Calculated properties

LC-ωPBE-D3(BJ)/SMD//B3LYP-D4 with no outer waters gives the aqueous conversion of [Si(C3H2O4)2(OH)2]²⁻ (octahedral, singlet, ligand bound by 4 carboxyl O) to [Si(C3H2O4)(C3H3O4)(OH)3]²⁻ (trigonal bipyramidal, singlet, ligand bound by 2 carboxyl O, protonated at carboxyl O) (balanced by liquid water; ligand, in any protonation state: malonate) (remark: not checked against measurements) a standard Gibbs energy change at 25 °C of 25.0 kJ mol⁻¹.
r2SCAN-D4/SMD//B3LYP-D4 with no outer waters predicts that the aqueous conversion of [NbO(C2H4NO2)(C2H5NO2)(OH)2] (distorted octahedral, singlet, ligand bound by 1 amine N and 2 carboxyl O, protonated at amine N) to [NbO(C2H4NO2)2(OH)] (octahedral, singlet, ligand bound by 2 amine N and 2 carboxyl O) (balanced by liquid water; ligand, in any protonation state: glycinate) (remark: not checked against measurements) has a standard Gibbs energy change at 25 °C of 14.4 kJ mol⁻¹.
LC-ωPBE-D3(BJ)/SMD//B3LYP-D4 with no outer waters gives the aqueous conversion of [MoO(C2O4)(OH)(H2O)2] (distorted octahedral, doublet, ligand bound by 2 carboxyl O) to [MoO(C2HO4)(OH)2(H2O)2] (octahedral, doublet, ligand bound by 1 carboxyl O, protonated at carboxyl O) (balanced by liquid water; ligand, in any protonation state: oxalate) (remark: not checked against measurements) a standard Gibbs energy change at 25 °C of 31.7 kJ mol⁻¹.
r2SCAN-D4/SMD//B3LYP-D4 with no outer waters predicts that the aqueous conversion of [Y(C2H5O7P2)(H2O)6] (square antiprismatic, singlet, ligand bound by 2 phosphoryl O, protonated at alcohol O and phosphoryl O) to [Y(C2H5O7P2)(H2O)4] (capped trigonal prismatic, singlet, ligand bound by 3 phosphoryl O, protonated at alcohol O and phosphoryl O) (balanced by liquid water; ligand, in any protonation state: 1-hydroxyethane-1,1-diphosphonate) (remark: not checked against measurements) has a standard Gibbs energy change at 25 °C of 12.9 kJ mol⁻¹.
PBE0-D3(BJ)/SMD//B3LYP-D4 with no outer waters gives the aqueous conversion of [Ni(HO2)(H2O)5]²⁺ (octahedral, quartet, ligand bound by 1 O, protonated at O) to [Ni(HO2)(H2O)5]²⁺ (octahedral, doublet, ligand bound by 1 O, protonated at O) (ligand, in any protonation state: peroxide) (remark: not checked against measurements; a ligand is largely a radical, so the oxidation state is only formal) a standard Gibbs energy change at 25 °C of 8.2 kJ mol⁻¹.
LC-ωPBE-D3(BJ)/SMD//B3LYP-D4 with no outer waters predicts that the aqueous conversion of [ZnBr2(H2O)2] (tetrahedral, singlet) to [ZnBr2(H2O)4] (octahedral, singlet) (equation balanced using liquid H2O) (remark: not checked against measurements) has a standard Gibbs energy change at 25 °C of 40.7 kJ mol⁻¹.
LC-ωPBE-D3(BJ)/SMD//B3LYP-D4 with no outer waters predicts that the aqueous conversion of [Hf(C7H3NO4)(OH)2(H2O)2] (pentagonal bipyramidal, singlet, ligand bound by 2 carboxyl O and 1 ring N) to [Hf(C7H3NO4)(OH)2(H2O)3] (dodecahedral, singlet, ligand bound by 2 carboxyl O and 1 ring N) (balanced by liquid water; ligand, in any protonation state: dipicolinate) (remark: not checked against measurements) has a standard Gibbs energy change at 25 °C of 26.7 kJ mol⁻¹.
LC-ωPBE-D3(BJ)/SMD//B3LYP-D4 with no outer waters gives the aqueous conversion of [Zr(C2H4NO2)(OH)2(H2O)3]⁺ (pentagonal bipyramidal, singlet, ligand bound by 1 amine N and 1 carboxyl O) to [Zr(C2H5NO2)(OH)3(H2O)]⁺ (octahedral, singlet, ligand bound by 2 carboxyl O, protonated at amine N) (balanced by liquid water; ligand, in any protonation state: glycinate) (remark: not checked against measurements) a standard Gibbs energy change at 25 °C of 2.7 kJ mol⁻¹.
LC-ωPBE-D3(BJ)/SMD//B3LYP-D4 with no outer waters gives the aqueous conversion of [Bi(NO3)2(H2O)4]⁺ (distorted dodecahedral, singlet, ligand bound by 4 O) to [Bi(NO3)2(H2O)6]⁺ (dodecahedral, singlet, ligand bound by 2 O) (balanced by liquid water; ligand, in any protonation state: nitrate) (remark: not checked against measurements) a standard Gibbs energy change at 25 °C of 18.6 kJ mol⁻¹.
r2SCAN-D4/SMD//B3LYP-D4 with no outer waters predicts that the aqueous conversion of [Te(C4H4O6)(OH)2] (seesaw, singlet, ligand bound by 1 alcohol O and 1 carboxyl O, protonated at alcohol O and carboxyl O) to [Te(C4H4O6)(OH)2(H2O)2] (octahedral, singlet, ligand bound by 1 alcohol O and 1 carboxyl O, protonated at alcohol O and carboxyl O) (balanced by liquid water; ligand, in any protonation state: L-tartrate) (remark: not checked against measurements) has a standard Gibbs energy change at 25 °C of 14.5 kJ mol⁻¹.
r2SCAN-D4/SMD//B3LYP-D4 with no outer waters predicts that the aqueous conversion of [Ti(HPO4)2(OH)2(H2O)]²⁻ (distorted octahedral, singlet, ligand bound by 3 phosphoryl O, protonated at phosphoryl O ×2) to [Ti(HPO4)2(OH)2]²⁻ (trigonal bipyramidal, singlet, ligand bound by 3 phosphoryl O, protonated at phosphoryl O ×2) (balanced by liquid water; ligand, in any protonation state: phosphate) (remark: not checked against measurements) has a standard Gibbs energy change at 25 °C of 0.3 kJ mol⁻¹.
ωB97M-V/SMD//B3LYP-D4 with 12 explicit outer waters and a learned potential's vibrations predicts that the aqueous conversion of [Hf(C2H4NO2)(OH)(H2O)4]²⁺ (pentagonal bipyramidal, singlet, ligand bound by 1 O on N and 1 carbonyl O, protonated at amide N) to [Hf(C2H4NO2)(OH)(H2O)5]²⁺ (dodecahedral, singlet, ligand bound by 1 O on N and 1 carbonyl O, protonated at amide N) (balanced by liquid water; ligand, in any protonation state: acetohydroxamate) (remark: not checked against measurements; unsure by about 10 kJ/mol) has a standard Gibbs energy change at 25 °C of 8.0 kJ mol⁻¹.
ωB97M-V/SMD//B3LYP-D4 with no outer waters predicts that the aqueous conversion of [Bi(CH3N5)(OH)2(H2O)3]⁺ (distorted octahedral, singlet, ligand bound by 1 ring N, protonated at ring N) to [Bi(CH3N5)(OH)2(H2O)2]⁺ (square pyramidal, singlet, ligand bound by 1 ring N, protonated at ring N) (balanced by liquid water; ligand, in any protonation state: 5-aminotetrazolate) (remark: not checked against measurements) has a standard Gibbs energy change at 25 °C of -12.2 kJ mol⁻¹.
ωB97M-V/SMD//B3LYP-D4 with 12 explicit outer waters and a learned potential's vibrations predicts that the aqueous conversion of [Sn(C2H3O2)(OH)4(H2O)]⁻ (octahedral, singlet, ligand bound by 1 carboxyl O) to [Sn(C2H3O2)(OH)4]⁻ (octahedral, singlet, ligand bound by 2 carboxyl O) (balanced by liquid water; ligand, in any protonation state: acetate) (remark: not checked against measurements; unsure by about 10 kJ/mol) has a standard Gibbs energy change at 25 °C of 18.0 kJ mol⁻¹.
PBE0-D3(BJ)/SMD//B3LYP-D4 with no outer waters predicts that the aqueous conversion of [Hf(C2O4)2(OH)(H2O)2]⁻ (pentagonal bipyramidal, singlet, ligand bound by 4 carboxyl O) to [Hf(C2O4)2(OH)(H2O)]⁻ (octahedral, singlet, ligand bound by 4 carboxyl O) (balanced by liquid water; ligand, in any protonation state: oxalate) (remark: not checked against measurements) has a standard Gibbs energy change at 25 °C of 14.3 kJ mol⁻¹.
r2SCAN-D4/SMD//B3LYP-D4 with no outer waters predicts that the aqueous conversion of [ScBr(H2O)5]²⁺ (octahedral, singlet) to [ScBr(H2O)6]²⁺ (pentagonal bipyramidal, singlet) (equation balanced using liquid H2O) (remark: not checked against measurements) has a standard Gibbs energy change at 25 °C of 6.2 kJ mol⁻¹.
r2SCAN-D4/SMD//B3LYP-D4 with no outer waters gives the aqueous conversion of [Ru(C2H3O2)2(OH)(H2O)3] (octahedral, doublet, ligand bound by 2 carboxyl O) to [Ru(C2H3O2)2(OH)(H2O)2] (octahedral, doublet, ligand bound by 3 carboxyl O) (balanced by liquid water; ligand, in any protonation state: acetate) (remark: not checked against measurements) a standard Gibbs energy change at 25 °C of 19.7 kJ mol⁻¹.
ωB97M-V/SMD//B3LYP-D4 with no outer waters gives the aqueous conversion of [Bi(C2H8N2)(OH)(H2O)4]²⁺ (distorted pentagonal bipyramidal, singlet, ligand bound by 2 amine N) to [Bi(C2H8N2)(OH)(H2O)3]²⁺ (octahedral, singlet, ligand bound by 2 amine N) (balanced by liquid water; ligand, in any protonation state: ethylenediamine) (remark: not checked against measurements) a standard Gibbs energy change at 25 °C of -7.6 kJ mol⁻¹.
ωB97M-V/SMD//B3LYP-D4 with no outer waters gives the aqueous conversion of [Ce(C6H4O2)2(OH)(H2O)]²⁻ (roughly trigonal prismatic, doublet, ligand bound by 4 phenolic O) to [Ce(C6H4O2)2(OH)]²⁻ (square pyramidal, doublet, ligand bound by 4 phenolic O) (balanced by liquid water; ligand, in any protonation state: catecholate) (remark: not checked against measurements) a standard Gibbs energy change at 25 °C of 0.5 kJ mol⁻¹.
PBE0-D3(BJ)/SMD//B3LYP-D4 with no outer waters predicts that the aqueous conversion of [GeF(H2O)2]⁺ (trigonal pyramidal, singlet) to [GeF(H2O)4]⁺ (square pyramidal, singlet) (balanced by liquid water) (remark: not checked against measurements) has a standard Gibbs energy change at 25 °C of 19.9 kJ mol⁻¹.
r2SCAN-D4/SMD//B3LYP-D4 with no outer waters gives the aqueous conversion of [Fe(C7H5O2)(H2O)5]²⁺ (octahedral, sextet, ligand bound by 1 carboxyl O) to [Fe(C7H5O2)(H2O)4]²⁺ (octahedral, sextet, ligand bound by 2 carboxyl O) (balanced by liquid water; ligand, in any protonation state: benzoate) (remark: not checked against measurements) a standard Gibbs energy change at 25 °C of 13.3 kJ mol⁻¹.
PBE0-D3(BJ)/SMD//B3LYP-D4 with no outer waters gives the aqueous conversion of [Cu(C6H8N3O2)(H2O)4]⁺ (octahedral, doublet, ligand bound by 1 amine N and 1 ring N, protonated at ring N) to [Cu(C6H8N3O2)(H2O)2]⁺ (square pyramidal, doublet, ligand bound by 1 amine N, 1 carboxyl O and 1 ring N, protonated at ring N) (balanced by liquid water; ligand, in any protonation state: L-histidinate) (remark: not checked against measurements) a standard Gibbs energy change at 25 °C of -9.5 kJ mol⁻¹.
PBE0-D3(BJ)/SMD//B3LYP-D4 with no outer waters gives the aqueous conversion of [NbO(C2H3O2)(OH)2(H2O)2] (distorted octahedral, singlet, ligand bound by 1 carboxyl O) to [NbO(C2H3O2)(OH)2] (square pyramidal, singlet, ligand bound by 2 carboxyl O) (balanced by liquid water; ligand, in any protonation state: acetate) (remark: not checked against measurements) a standard Gibbs energy change at 25 °C of 1.9 kJ mol⁻¹.
r2SCAN-D4/SMD//B3LYP-D4 with no outer waters predicts that the aqueous conversion of [Cr(SO4)(OH)(H2O)4] (octahedral, quartet, ligand bound by 1 sulfuryl O) to [Cr(SO4)(OH)(H2O)3] (octahedral, quartet, ligand bound by 2 sulfuryl O) (balanced by liquid water; ligand, in any protonation state: sulfate) (remark: not checked against measurements) has a standard Gibbs energy change at 25 °C of 14.4 kJ mol⁻¹.
LC-ωPBE-D3(BJ)/SMD//B3LYP-D4 with no outer waters predicts that the aqueous conversion of [Sr(C3H3O4)(H2O)6]⁺ (dodecahedral, singlet, ligand bound by 2 carboxyl O, protonated at carboxyl O) to [Sr(C3H3O4)(H2O)7]⁺ (square antiprismatic, singlet, ligand bound by 1 carboxyl O, protonated at carboxyl O) (balanced by liquid water; ligand, in any protonation state: malonate) (remark: not checked against measurements) has a standard Gibbs energy change at 25 °C of 5.7 kJ mol⁻¹.
r2SCAN-D4/SMD//B3LYP-D4 with no outer waters gives the aqueous conversion of [Ru(C2H7NO)(OH)(H2O)4]⁺ (octahedral, singlet, ligand bound by 1 amine N, protonated at alcohol O) to [Ru(C2H6NO)(H2O)4]⁺ (octahedral, singlet, ligand bound by 1 alcohol O and 1 amine N) (balanced by liquid water; ligand, in any protonation state: ethanolamine) (remark: not checked against measurements) a standard Gibbs energy change at 25 °C of -5.2 kJ mol⁻¹.
LC-ωPBE-D3(BJ)/SMD//B3LYP-D4 with no outer waters predicts that the aqueous conversion of [Hf(C6H5O3)(OH)(H2O)4]²⁺ (pentagonal bipyramidal, singlet, ligand bound by 1 carbonyl O and 1 phenolic O) to [Hf(C6H5O3)(OH)(H2O)5]²⁺ (dodecahedral, singlet, ligand bound by 1 carbonyl O and 1 phenolic O) (balanced by liquid water; ligand, in any protonation state: maltolate) (remark: not checked against measurements) has a standard Gibbs energy change at 25 °C of 22.8 kJ mol⁻¹.
r2SCAN-D4/SMD//B3LYP-D4 with no outer waters predicts that the aqueous conversion of [Cd(C2H3O2)(OH)(H2O)3] (distorted trigonal bipyramidal, singlet, ligand bound by 1 carboxyl O) to [Cd(C2H3O2)(OH)(H2O)] (tetrahedral, singlet, ligand bound by 2 carboxyl O) (balanced by liquid water; ligand, in any protonation state: acetate) (remark: not checked against measurements) has a standard Gibbs energy change at 25 °C of 4.9 kJ mol⁻¹.
LC-ωPBE-D3(BJ)/SMD//B3LYP-D4 with no outer waters gives the aqueous conversion of [Y(H3SiO4)(OH)(H2O)6]⁺ (square antiprismatic, singlet, ligand bound by 1 O, protonated at O ×3) to [Y(H3SiO4)(OH)(H2O)4]⁺ (octahedral, singlet, ligand bound by 1 O, protonated at O ×3) (balanced by liquid water; ligand, in any protonation state: silicate) (remark: not checked against measurements) a standard Gibbs energy change at 25 °C of 2.6 kJ mol⁻¹.
PBE0-D3(BJ)/SMD//B3LYP-D4 with no outer waters predicts that the aqueous conversion of [Pb(C2H7NO)(OH)]⁺ (distorted trigonal pyramidal, singlet, ligand bound by 1 alcohol OH and 1 amine N, protonated at coordinated alcohol O) to [Pb(C2H7NO)(OH)(H2O)]⁺ (trigonal pyramidal, singlet, ligand bound by 1 amine N, protonated at alcohol O) (balanced by liquid water; ligand, in any protonation state: ethanolamine) (remark: not checked against measurements) has a standard Gibbs energy change at 25 °C of 2.6 kJ mol⁻¹.
r2SCAN-D4/SMD//B3LYP-D4 with no outer waters gives the aqueous conversion of [Cu(C5H10NO2S)(H2O)3]⁺ (octahedral, doublet, ligand bound by 1 amine N, 1 carboxyl O and 1 thioether S) to [Cu(C5H10NO2S)(H2O)2]⁺ (square pyramidal, doublet, ligand bound by 1 amine N, 1 carboxyl O and 1 thioether S) (balanced by liquid water; ligand, in any protonation state: L-methioninate) (remark: not checked against measurements) a standard Gibbs energy change at 25 °C of -2.2 kJ mol⁻¹.
PBE0-D3(BJ)/SMD//B3LYP-D4 with no outer waters predicts that the aqueous conversion of [Mg(C4H5O6)(H2O)5]⁺ (octahedral, singlet, ligand bound by 1 carboxyl O, protonated at alcohol O ×2 and carboxyl O) to [Mg(C4H5O6)(H2O)4]⁺ (octahedral, singlet, ligand bound by 1 alcohol OH and 1 carboxyl O, protonated at alcohol O, carboxyl O and coordinated alcohol O) (balanced by liquid water; ligand, in any protonation state: L-tartrate) (remark: not checked against measurements) has a standard Gibbs energy change at 25 °C of -2.9 kJ mol⁻¹.